Simulation summary

Cs2Rb2BeAs2 (R-3m) / r2SCAN+rVV10 shifted to the HSE06 gap / calculated excess of the optical onset over the energy gap: 0.74 eV / direct optical absorption onset E_onset at 10 μm⁻¹: 2.45 eV / linear absorption coefficient (direct transitions, 589 nm): 0.46 per μm / photovoltaic efficiency limit of a 0.5 μm film from direct optical transitions: 12.9 %
neptunium nitride Np2N (P-3m1, #164) / r2SCAN / average QTAIM charge of Np: 0.78 e / average QTAIM charge of N: -1.57 e
intermetallic TiTaCrMn (F-43m, #216) / r2SCAN / shear modulus: 79.7 GPa / E-modulus: 208 GPa / Poisson's ratio ν: 0.30 / ρ: 9.79 g/cm^3 / bulk modulus (K): 175 GPa / universal anisotropy index A^U: 0.18
HfTi2Se4 (C2/m) / HSE06 / calculated energy gap: 0.2 eV
lithium cobalt chloride LiCo2Cl6 (C2/c, #15) / r2SCAN+U+rVV10 / mean Li Bader volume: 3.6 Å^3 / mean Co Bader volume: 12.1 Å^3 / mean Cl Bader volume: 29.3 Å^3
intermetallic SrMgAg4Al2 (R-3m, #166) / r2SCAN / calculated energy gap: 0.0 eV
intermetallic TaNb14Rh (Cmmm, #65) / r2SCAN / unscreened Drude plasma energy: 5.96 eV / lowest principal unscreened plasma frequency: 5.13 eV / lowest plasmon energy: 10.90 eV / Q_LSP (−ε′/ε″) at 633 nm: 0.36 / solar absorptance of an opaque sample: 30 % / visible transmittance T_vis at a film thickness of 10 nm: 19 %
MgSbAsO6 (P-31c, #163) / r2SCAN / energy above hull (E_hull): 51 meV/atom / E_coh: 4.50 eV per atom / ρ: 5.42 g/cm^3 / formation enthalpy with spin-orbit coupling: -1.806 eV per atom